With HSE, we obtain for matlockite-type BaFI (P4/nmm) a computed min. direct gap of 4.99 eV. With r2SCAN+rVV10, we obtain for Cl2PZr2 (P63/mmc) a net magnetic moment μ of 0.13 μB/atom.